Formula, Symmetry, Case, Theory, Remark, Result
titanium carbosilicide, P6₃/mmc, "vacancy-mediated migration of antimony, on the Si sublattice, in a pair with one Si vacancy", PBEsol on r2SCAN geometries, the same calculation in r2SCAN missed its lab check; diffusion in real samples may be far faster, "activation energy of diffusion with equilibrium vacancies, referenced to bulk Si 3.20 eV"
Pd adatom on Zr(0001), -, -, r2SCAN+rVV10, this method missed its lab check on barriers; the slab's magnetism may be an artefact, lowest hopping diffusion barrier 0.267 eV
a 3-atom Mo cluster on bare monoclinic WO3(001), -, "lowest form found, unreacted with the surface", DFT (PBEsol), the same calculation in r2SCAN+rVV10 missed its lab check; an atom lies within the surface; may include a change of the surface itself; rests on an intact structure that is metastable against reacting with the surface, energy released per atom when isolated adatoms aggregate into the cluster (positive if exothermic) -0.36 eV
CC(O)CCHO(ads) → CC(O)CCO(ads) + H(ads) on the Ir(100) surface, -, -, rev-vdW-DF2, this method missed its lab check, activation energy from the adsorbed reactant 1.06 eV
wurtzite beryllium monoxide, P6₃mc, "germanium interstitial (Geᵢ), lowest-energy structure on the migration pathway", r2SCAN meta-GGA, a rival form or path lies close; not checked against measurements, lowest principal value of the force dipole tensor at defect charge q = 0 (positive when it dilates the crystal) 28.3 eV; middle principal value of the elastic dipole tensor Pij at q = 0 (positive = expands the crystal) 37.3 eV; largest principal value of the elastic dipole tensor in charge state 0 (positive for lattice expansion) 41.6 eV
amorphous In-Zn-O with In:Zn = 2:1, -, "O atom (bonded to 3 In and 1 Zn; 2.68 Å from the defect) at an O vacancy (charge +2; the missing O was bonded to 4 In; nearest metals In at 2.1 Å, In at 2.3 Å, In at 2.5 Å, In at 2.6 Å and In at 3.3 Å)", r2SCAN meta-GGA, "not checked against measurements; a learned potential made the glass; without the cell's charged background, about 0.2 eV higher per unit of positive charge; with the core hole its sign may differ", "initial-state O 1s core-level binding energy shift relative to the O average in the defect-free film -0.49 eV; initial-state contribution to the O 1s binding energy shift, referenced to the same atom with no defect present 0.13 eV"
amorphous Ga-Zn-O with Ga:Zn = 1:1, -, "Zn atom (bonded to 4 O; 3.58 Å from the defect) at interstitial H (charge -1; as a hydroxyl; nearest metals Ga at 2.5 Å, Zn at 2.6 Å, Zn at 2.8 Å, Zn at 2.8 Å and Ga at 3.1 Å)", r2SCAN meta-GGA, such values missed their lab check; a learned potential made the glass; metals trap two of the electrons; includes a lasting rearrangement of the glass, C_Q(⁶⁷Zn) 21.3 MHz; ηQ 0.17
amorphous Ga-Zn-O with Ga:Zn = 5:1, -, "Ga atom (bonded to 4 O; 2.51 Å from the defect) at an O vacancy (charge +2; the missing O was bonded to 3 Ga; nearest metals Ga at 2.2 Å, Ga at 2.4 Å, Ga at 2.5 Å, Ga at 2.5 Å and Ga at 2.8 Å)", r2SCAN meta-GGA, such values missed their lab check; a learned potential made the glass; includes a lasting rearrangement of the glass, ⁷¹Ga quadrupolar coupling constant C_Q -21.6 MHz; ηQ 0.24